MgCuZn3O5 (Imm2) by HISS -> magnetic moment per atom 0.10 μB per atom
Fr2MoAgCl6 (Fm-3m), using the Fr2MoAgBr6 cell parameters by optB88-vdW -> magnetic moment per atom 0.30 μB per atom
RhNi2Ag3 (P4/mmm) by HISS -> magnetic moment per atom 0.54 μB per atom
BaSrFe2C6 (Fm-3m), using the BaSrFe2O6 cell parameters by WC -> magnetic moment per atom 0.43 μB per atom
La6MnZnN2 (I4/mmm) by DFT (r2SCAN) -> magnetic moment per atom 0.21 μB per atom
BaCo2F6 (P-31m), +2.4% uniaxial strain along [11-20], other dimensions held by hybrid DFT (HSE06) -> magnetic moment per atom 0.67 μB per atom
cobalt monogermanide (Pnma), using the CoSi cell parameters by hybrid DFT (HSE06) -> magnetic moment per atom 0.28 μB per atom
Nb2Mn3Sn (R-3m) by BLYP -> magnetic moment per atom 0.58 μB per atom
Sr2FeO3 (Immm) by r2SCAN-L -> magnetic moment per atom 0.50 μB per atom
ZrTiRu2N4 (Pmmm) by DFT (PBEsol) -> magnetic moment per atom 0.08 μB per atom
CrCu3Te3Se (R3m) by DFT (PBEsol) -> magnetic moment per atom 0.13 μB per atom
La2CrMoO8 (C2), +3% uniaxial deformation along [001], cell otherwise fixed by DFT (r2SCAN) -> magnetic moment per atom 0.17 μB per atom
D019 Mn3Ge, under biaxial strain of -2.4% in the (11-20) plane by r2SCAN+rVV10 -> magnetic moment per atom 2.49 μB per atom [expt.: unstrained Mn3Ge (D0_22, I4/mmm): saturation moment per atom = 0.23 μB (298 K, composition Mn3.4Ge)]
Sc2CrMn2Fe (C2/m) by EV93 (remark: doubtful) -> magnetic moment per atom 0.50 μB per atom
LiRuF6 (P312), under biaxial strain of +3% in the (11-20) plane by PBEsol+SOC -> magnetic moment per atom 0.37 μB per atom
TiVCo2Bi2 (P-4m2), using the TiVCo2Sb2 cell parameters by DFT (PBEsol) -> magnetic moment per atom 0.17 μB per atom